Simulation summary

1. amorphous SiO2 with 4.1 OH/nm², reaction O-H* + PH2(tBu) → O-PH(tBu)* + H2 (PH2(tBu) = (tert-butyl)phosphine), 1.45 nm² cell, gas at 10 Pa: transition-state theory on rev-vdW-DF2//r2SCAN+rVV10 (remark: this method missed its lab check on sticking probabilities; one patch of a glass that a learned potential made; the slab has a lower form; with estimated vibrations) Arrhenius activation energy of the reaction from the adsorbed state at 250 °C 2.59 eV, log10(k/s⁻¹) from the adsorbed state at 250 °C -13.8, base-10 logarithm of the reverse rate coefficient in s⁻¹ at 250 °C -8.6, log10 of the reactive sticking coefficient at 250 °C -23.8
2. amorphous InGaZnO4 quenched at 270 K/ps, Zn atom (neighbours O at 1.88, 2.02, 2.04 and 2.13 Å; H at 1.70 Å; nearest metal Zn at 2.71 Å; 1.7 Å from the defect) at interstitial H (charge 0; as H on metal; nearest metals Zn at 1.7 Å, Zn at 1.7 Å, Zn at 2.6 Å, Zn at 2.7 Å and Zn at 3.0 Å): r²SCAN (remark: a learned potential made the glass; the isotropic part lacks core polarization; this form is never the stable one in HSE06) ⁶⁷Zn isotropic hyperfine parameter A_iso -20.6 MHz, principal ⁶⁷Zn HFCC (smallest in magnitude) -7.5 MHz, ⁶⁷Zn hyperfine principal value (intermediate in magnitude) -18.1 MHz, principal value of A(⁶⁷Zn) with the largest magnitude -36.2 MHz
3. bare Mo(110) slab, reaction MoCl5 → MoCl4* + Cl* at a full inhibitor layer of p-toluidine (bound by toluidine → C7H8N* + ½ H2; 2.0 per nm²), 1.54 nm² cell: optB88-vdW//r2SCAN+rVV10 (remark: not checked against measurements; the inhibitors move aside, over an unknown barrier) reaction energy before product desorption, relative to the separated reactants -2.51 eV
4. Ta in the Σ7 (0001) twist grain boundary of HCP Ru, one solute atom per 1.33 nm²: GGA-PBEsol (remark: only its sign in r2SCAN was checked against measurements) Δ(2γ_int) per solute atom in the Rice-Wang model, solute in the as-cleaved position (negative = embrittling) -0.08 eV